DFT results

Compound; System; Method; Remark; C_Q(⁶⁷Zn) [MHz]
InGaZnO4 quenched into the amorphous state at 3 K ps⁻¹; "Zn atom (bonded to 4 O; 2.74 Å from the defect) at an O vacancy holding two H (charge 0; as two H on metals; the missing O was bonded to 3 Ga; nearest metals Ga at 1.6 Å, Ga at 2.1 Å, Ga at 2.8 Å, Ga at 2.9 Å and Zn at 3.3 Å)"; LAK on r2SCAN geometries; "such values missed their lab check; a learned potential made the glass; includes a lasting rearrangement of the glass"; 12.5